Simulation summary

C₁₀H₂₄N₂NiO₆ (C2, monoclinic), at 1 GPa by TASK => largest atomic spin magnetic moment 1.688 Bohr magnetons
gadolinium orthogallate (Pm3̄m, cubic), on the lattice of LaGaO3 by hybrid DFT (HSE06) => largest atomic spin magnetic moment 6.857 Bohr magnetons
Sr₂CoB₂O₆ (C2/m, monoclinic) by DFT (r2SCAN) => largest atomic spin magnetic moment 2.712 Bohr magnetons
FeSeSN3Cl2 (P-1) by hybrid DFT (HSE06) => largest atomic spin magnetic moment 2.978 Bohr magnetons
BaMnOsO₆ (P3̄1c, trigonal) by DFT (PBEsol) => largest atomic spin magnetic moment 2.381 Bohr magnetons, energy difference ΔE with respect to the P312 ordered configuration -0.169 meV/atom
MnPb4 (Fmmm), +1% biaxial strain in the (001) plane by DFT (r2SCAN) (remark: not the ground state) => largest atomic spin magnetic moment 3.955 Bohr magnetons, total energy per atom referenced to zero strain 1.499 meV/atom, ⟨σ∥⟩ (tension positive) 0.969 GPa
RbIrSbO₆ (P312, trigonal), +1.8% shear strain between [11-20] and [0001] by hybrid DFT (HSE06) => largest atomic spin magnetic moment 1.563 Bohr magnetons
CaMnF₆ (R3̄, rhombohedral) by WC => largest atomic spin magnetic moment 2.359 Bohr magnetons